Calculated properties

S3SbSc (P2_1/m) | the RPA on parting layers (on PBEsol's orbitals, with r2SCAN+D4's spacing and relaxation) | exfoliation energy by the RPA 15.1 meV/Å²
AsS2 (C2) | the RPA on parting layers (on PBEsol's orbitals, with optB86b-vdW's spacing and relaxation) | exfoliation energy by the RPA 17.2 meV/Å²
GeInTe3 (P-31m) | the RPA on parting layers (on PBEsol's orbitals, with r2SCAN+rVV10's spacing and relaxation) | exfoliation energy by the RPA 17.0 meV/Å²
PbSnS2 (Pmc21) | the RPA on parting layers (on PBEsol's orbitals, with r2SCAN+rVV10's spacing and relaxation) | exfoliation energy by the RPA 33.5 meV/Å²